Within r2SCAN+rVV10, Ruddlesden-Popper-type Sr4Ti3O10 with calcium substituting for 2 of the strontium atoms in 2 formula units (lowest arrangement found, stress-free, space group Pc) (remark: not checked against measurements; the Ruddlesden-Popper cell can't hold tilts that may lower it) is found to have an effective coordination number (ECoN) of Sr of 10.3, a maximum Sr displacement from the ideal position of 0.09 angstrom, a mean Ti–X distance (X = bonded atom) of 1.951 angstrom, a length of the shortest bond to any titanium atom of 1.897 angstrom, an effective coordination number (ECoN) of Ti of 5.9 and a maximum Ti displacement from the ideal position of 0.14 angstrom.